formula & symmetry & case & method & remark & result \\
\hline
HfO$_{2}$($\bar{1}$11) (monoclinic, hydroxylated, terminal OH 2.3/nm², bridging OH 2.3/nm²) & - & band of the Ti-Cl stretch of Cl bonded to Ti (mixed with the antisymmetric Hf-O stretch of O bonded to three Hf and Ti; antisymmetric Hf-O stretch of OH bonded to two Hf; one mode per cell) at the reacting site after the step O-H* + TiCl4 → O-TiCl3* + HCl, slab model with a cell area of 1.3 nm² & PBEsol & the product may have lower forms & mean internuclear distance r of the bonds taking part in the stretch 2.231 Å \\
hydroxylated α-Al2O3(0001), with 15.3 bridging OH per nm² & - & reaction O-H* + Co(iPr-amd)2 → O-Co(iPr-amd)* + HiPr-amd (first ligand exchange; iPr-amd = N,N'-diisopropylacetamidinato), 1.37 nm² cell & r2SCAN+rVV10 & a bond of the adsorbed molecule has already changed & ZPE contribution to the adsorption energy of the precursor state before reaction -0.01 eV \\
α-cristobalite SiO$_{2}$(101) surface with 4.9 single silanol groups per nm² & - & Ni atom (in C5H5Ni; bonded to 5 C, and to O of the surface) of the adsorbed product of the step O-H* + NiCp2 → O-Ni(C5H5)* + CpH, coverage = 0.61/nm2 & r2SCAN+rVV10 & the product may have lower forms & shortest Ni-C bond distance 2.09 Å; max. Ni-C bond distance 2.13 Å; adsorbate–surface Ni–O bond length 1.81 Å; perpendicular height above the outermost heavy atom of the adsorbate-free substrate 1.3 Å \\
antipolar orthorhombic ZrO$_{2}$ (space group Pbca) with an anion-site N fraction of 3.12% and a compensating O-site vacancy fraction of 1.56% & - & pseudomorphic to the polar phase's (001) plane biaxially strained by 0%, adopting its own minimum-energy orientation, Zr$_{32}$O$_{61}$N$_{2}$ cell & PBEsol & not checked against measurements & energy relative to the polar orthorhombic Pca2_1 film -7.3 meV per formula unit \\
clean m-ZrO$_{2}$($\bar{1}$11) & - & C atom (bonded to 3 H and Ga, and to Zr of the surface) of intact adsorbed GaMe3, coverage = 0.75/nm2 & r2SCAN+rVV10 & - & shortest C-H bond distance 1.09 Å; max. C-H bond distance 1.10 Å; interatomic distance between bonded C and Ga atoms 2.01 Å; adsorbate–surface C–Zr bond length 2.90 Å; perpendicular height above the outermost heavy atom of the adsorbate-free substrate 1.5 Å \\
reaction Cu(hfac)* → Cu(CF3C(O)CC(CF3)O)* + H* on Al/Cu-terminated η2-CuAl(001) (axes b < c < a) & - & hfac: hexafluoroacetylacetonate & rev-vdW-DF2 & the barrier may be too low, as DFT didn't follow the whole path; a much lower path may exist & breaking C-H bond distance at the TS 1.51 Å; modulus of the imaginary harmonic frequency of the transition structure on a rigid slab 896 1/cm; transition-state net Bader charge of the adsorbate -2.25 e; ZPVE correction to the forward barrier height -0.18 eV \\
the reaction C2H5* → C2H4* + H* on Al-terminated NiAl(100) & - & - & harmonic transition-state theory on r2SCAN+rVV10//rev-vdW-DF2 & the same calculation in rev-vdW-DF2 missed its lab check on barriers & log10 of the rate constant of the forward reaction in s⁻¹ at 200 °C 2.6; log10 of the rate constant of the forward reaction in s⁻¹ at 300 °C 4.2; log10 of the rate constant of the forward reaction in s⁻¹ at 400 °C 5.3; log10 of the backward rate constant in site⁻¹ s⁻¹ at 300 °C and unit coverages 0.2 \\
wet-chemical oxidation of the Ge-Ge bond in the SiGe model cluster Ge(GeH$_{3}$)(SiH$_{3}$)(OH)-GeH$_{3}$ by aqueous peracetic acid & - & microsolvated by 3 additional waters, 1 mol/L etchant, concerted oxidation & ωB97M-V/SMD//B3LYP-D4 & this method missed its lab check; ωB97M-V's barriers for Ge and SiGe are far above those from measured etch rates & gas-phase electronic contribution to the activation free energy at 25 °C 44.2 kJ/mol; continuum solvation correction ΔΔG_solv to the free-energy barrier at 25 °C 14.9 kJ/mol; thermal enthalpy part of the Gibbs energy barrier at 25 °C -0.7 kJ/mol \\
zinc-blende GeSi & F-43m & Ir on Ge's site, ordered model, neutral, 1 unpaired electron & HSE06 (partly with r2SCAN force constants) + T-matrix & not checked against measurements; leaves out scattering by the defect's spin or reorientation; from a small supercell, whose images affect the defect strongly; the real, disordered material conducts heat much less well & lowest resonance frequency in phonon scattering from the phase shifts, including broad resonances 1.5 THz \\
non-crystalline In-Ga oxide of metal composition In:Ga = 1:2 & - & O atom (neighbours Ga at 1.80 Å (which has 4 O), Ga at 1.86 Å (5 O), In at 2.33 Å (6 O); 2.6 Å from the defect) at an O vacancy (charge 0; the missing O was bonded to 3 Ga; nearest metals Ga at 1.6 Å, Ga at 2.0 Å, Ga at 2.1 Å, In at 3.3 Å and Ga at 3.4 Å) & r2SCAN & such values missed their lab check; a learned potential made the glass; includes a lasting rearrangement of the glass & oxygen-17 quadrupolar coupling C_Q -6.92 MHz; η (EFG) 0.59 \\
single adsorbed aluminum atom on (111)-oriented silver strained 1.5% in biaxial tension & - & - & PBEsol & the same calculation in r2SCAN+rVV10 missed its lab check on metal adatoms & adsorption energy relative to the free atom (negative = bound) -2.905 eV \\
clean (10$\bar{1}$0)-oriented GaN surface & - & C atom (in CH3; bonded to 3 H, and to Ga of the surface) of reacted Pt(MeCp)Me3 (split into C8H13Pt (on Ga and N) and CH3 (on Ga)), coverage = 1.01/nm2 & r2SCAN ΔSCF on r2SCAN+rVV10 geometries & its lab check passed, but had no case like this; other products may be lower & binding energy E$_{b}$ of the carbon 1s level with respect to the vacuum level of the surface without adsorbates (calibrated to one measured line) 288.46 eV \\
a regular Ge-Ge bond with added O near the interface of nitrided GeO2 on Ge(001) & - & 1.1 Å into the Ge from interface 2 & HSE06 & one site in one model; the defect moves or rebonds away from this site; not checked against measurements & E(products) − E(reactants) for passivation by atom exchange with molecular O$_{2}$, with ε$_{F}$ at germanium midgap -2.07 eV; passivation reaction energy (negative if exothermic) from H$_{2}$O, releasing H$_{2}$, Fermi level at mid-gap of Ge 0.55 eV \\
carbon & #227 & substitutional Ag atom, charge +2, spin 1/2, about C3v symmetry, nucleus: C with 4 C at 1.52 to 1.55 Å, 2.25 Å from the atom with the most spin, mean of 3 alike & DD-PBE0 on HSE06 geometries & - & isotropic HFCC for ¹³C 34.5 MHz; axial component b of the carbon-13 hyperfine tensor (A∥ = a + 2b) 5.34 MHz; atomic spin population (Voronoi partitioning) 0.041 electrons \\
gas-phase ligand exchange Ni(CH2CHCH2)Cp + Al(C2H5)3 → Ni(C2H5)Cp + Al(CH2CHCH2)(C2H5)2 & - & - & r2SCAN-D4//ωB97X-D3(BJ) & not checked against measurements & Δ$_{r}$H(298 K) 90.2 kJ/mol \\
non-crystalline Ga-Zn oxide of metal composition Ga:Zn = 2:1 & - & Zn atom (bonded to 4 O; 3.94 Å from the defect) at interstitial H (charge -1; as a hydroxyl; nearest metals Zn at 2.3 Å, Ga at 2.4 Å, Ga at 2.5 Å, Zn at 2.6 Å and Ga at 3.3 Å) & r2SCAN & not checked against measurements; a learned potential made the glass; it may ionize in a larger cell; metals trap two of the electrons; without the cell's charged background, about 0.2 eV higher per unit of positive charge; with the core hole its sign may differ & initial-state ΔBE(Zn 1s) vs. the Zn mean in the defect-free film 0.26 eV; Zn 1s binding energy shift in the initial-state approximation, relative to the same atom without the defect -0.30 eV \\
initially bare Si(100), with buckled dimers (p(2×2)), then modified (added HCl: 1.7 per nm²) & - & recoil ejection of H from the surface, kick along the outward normal to the H atom, which has 1 H-Si bond to the surface and lies 0.51 Å below the highest atom, 1.18 nm² cell at 0 K & r2SCAN & Bader's method divides the host's own bonds unreliably & avg. Bader charge (bonded Si neighbors, pre-kick) 0.60 e \\
non-crystalline In-Ga oxide of metal composition In:Ga = 1:1 & - & O atom (bonded to 2 In and 1 Ga; 1.60 Å from the defect) at interstitial H (charge +1; as a hydroxyl; nearest metals Ga at 2.3 Å, Ga at 2.5 Å, In at 2.7 Å, In at 2.8 Å and Ga at 3.3 Å) & r2SCAN & such values missed their lab check; a learned potential made the glass; includes a lasting rearrangement of the glass & oxygen-17 quadrupolar coupling C_Q 2.90 MHz; η (EFG) 0.46 \\
t-phase ZrO$_{2}$ (P42/nmc) with 12.5% Al (cation-site basis) and 3.12% compensating O vacancies (O-site basis) & - & in-plane cell vectors of the polar phase's (001) plane scaled by +2% biaxial strain, own orientation of lowest energy, one special quasi-random Zr$_{28}$Al$_{4}$O$_{62}$ cell & r2SCAN+rVV10 & the tetragonal cell is distorted, and is tetragonal only on average & average dynamical charge of Al, Born (transverse) 3.14 e; average dynamical charge of Zr, Born (transverse) 5.23 e; average dynamical charge of O, Born (transverse) -2.56 e \\
In on Si's site near the interface of pseudomorphic Si0.75Ge0.25 on Si(001) & - & 2.0 Å into the Si from interface 1, at a site bonded to 4 Si & HISS & one site in one model; one charge is only metastable; the same calculation in HSE06 missed its lab check & ε(0/-1) − E$_{VBM}$, Si$_{0.75}$Ge$_{0.25}$ -0.04 eV \\
sinoite (disilicon dinitride oxide) & - & defect pair of an Al atom occupying a Si lattice site and a B atom occupying a Si lattice site, lowest-energy structure taken separately for each charge & HSE06 & its two charges lie on unlike sites or axes; not checked against measurements & charge-state transition level (+1/0) referenced to the VBM 0.06 eV; rate of change with pressure of E$_{T}$ − E$_{V}$ for the (+1/0) level 17 meV/GPa; pressure coefficient of the energy separation from the (+1/0) level up to the CBM 41 meV/GPa \\
rutile TiO$_{2}$ with 3 B substituting for Ti and 1 B interstitial per 16 formula units & - & lowest-energy config. found, stress σ = 0, s.g. P1 & PBEsol & not checked against measurements; the rutile cell can't hold a distortion that may lower it & frequency of the lowest optical mode at Γ in the 49-atom cell without LO-TO splitting 57 1/cm; highest zone-centre optical phonon frequency in the 49-atom cell without LO-TO splitting 1258 1/cm \\
wurtzite aluminum nitride & #186 & defect pair of a Si atom occupying an Al lattice site and a Zr atom occupying an Al lattice site, lowest-energy structure taken separately for each charge & HSE06 & not checked against measurements & (+1/0) charge transition level above the VBM at -1.5% hydrostatic volume change 4.727 eV; (+1/0) charge transition level above the VBM at +1.5% hydrostatic volume change 4.688 eV; defect level E(+1/0) − E$_{v}$, (001) biaxial strain of -2% 4.915 eV; defect level E(+1/0) − E$_{v}$, (001) biaxial strain of +2% 4.494 eV; (+1/0) charge transition level above the VBM at -1% strain under uniaxial stress along [100], most favorable defect orientation 4.759 eV; (+1/0) charge transition level above the VBM at +1% strain under uniaxial stress along [100], most favorable defect orientation 4.675 eV \\
β-Si3N4(0001) with 6.0 NH2 and 6.0 NH per nm² & - & band of the antisymmetric N-H stretch of weakly hydrogen-bonded NH2 bonded to Si (the higher in wavenumber of 2 such; one mode per cell) at the reacting site after the step N-H* + HfI4 → N-HfI3* + HI, 1.5 nm² cell & PBEsol & such values missed their lab check in r2SCAN+rVV10; the product may have lower forms & harmonic normal-mode frequency 3499 1/cm \\